Computed values

## the reaction SiI2CH2CHCH2* → SiICH2CHCH2* + I* on Si-terminated NiSi2(111)
harmonic transition-state theory on r2SCAN+rVV10//rev-vdW-DF2 results
remark: the same calculation in rev-vdW-DF2 missed its lab check on barriers
log10 of the rate constant of the forward reaction in s⁻¹ at 200 °C: 6.9
log10 of the rate constant of the forward reaction in s⁻¹ at 300 °C: 7.9
log10 of the rate constant of the forward reaction in s⁻¹ at 400 °C: 8.6
log10 of the reverse rate coefficient in s⁻¹ per surface site at 300 °C, for unit coverages of the reacting species: 4.2